Simulation summary

LaBiAl2O6 (space group Imm2), Ti substituting for Bi, 1 in 4 / LDA / net spin moment of the cell 1 μB / largest spin moment on one atom 0.963 μB
GdPdTl (space group #189) / GGA-PBEsol / density of states within about 0.2 eV of the Fermi level 0.748 states/eV per atom / spin polarisation near the Fermi level -12.08 % / largest spin moment on one atom 7.018 μB
K2CeAg2S4 (space group C2/m) / PET-OMat-S (machine-learned potential) / shear modulus (Hill average) 16.86 GPa / Young's modulus (Hill average) 43.43 GPa / highest zone-centre vibration of the computed cell 263.3 cm⁻¹ / Poisson's ratio (Hill average) 0.288 / longitudinal speed of sound in a polycrystal 3.699 km/s / transverse speed of sound in a polycrystal 2.020 km/s
ordered MgBr0.5I1.5 (space group #6), neutral O interstitial, relative to the pure elements, supercell of 24 atoms / LDA (remark: doubtful: it includes the strain energy of another functional's geometry) / formation energy -0.59 eV
(010) CuInSTe surface (space group #9), 12.4 Å thick film / WC / theoretical smallest direct gap 0.812 eV
Hg3Zn3S4Se2 (space group #8), neutral antisite Hg on the Se sublattice (next to 1 Hg and 3 Zn), relative to the pure elements, supercell of 36 atoms / r²SCAN (remark: doubtful: it includes the strain energy of another functional's geometry) / formation energy 3.17 eV
GeBi4Se7 (space group #164) / LAK / theoretical widest gap near the Fermi level 0.949 eV / theoretical gap between filled and empty levels 0.949 eV
ordered Zn0.5Cd0.5SnO3 (space group #155) / HSE / volume 11.9 Å³/atom